DFT results

4H-silicon carbide in P63mc, Ni in an interstitial position, 4H polytype, charge +1, spin 1/2, about Cs symmetry, nucleus: Ni with 4 C at 1.90 to 2.07 Å and 6 Si at 2.22 to 2.37 Å, part of the defect and with the most spin by r²SCAN on HSE06 geometries (remark: not checked against measurements) -> NQCC of ⁶¹Ni -32.5 MHz